DFT results

Re-doped InGaZnO$_{4}$ (R3m, 11.1% of Zn sites substituted, 1.4×10²¹ cm⁻³), crystal with Ga and Zn in separate layers, periodic array of neutral dopants, at the undoped r2SCAN lattice, site symmetry 1, no spin-orbit coupling by TASK on r²SCAN geometries (remark: not checked against measurements; another form is close in energy, and other methods may prefer it) → calculated mean energy of the third-lowest majority-spin Re d level in the gap (above the valence band edge) 1.86 eV, calculated bottom of the third-lowest majority-spin Re d level in the gap (above the valence band edge) 1.80 eV, calculated top of the third-lowest majority-spin Re d level in the gap (above the valence band edge) 1.88 eV, filling of the third-lowest majority-spin Re d level in the gap 100 %, share on Re of the third-lowest majority-spin Re d level in the gap 55 %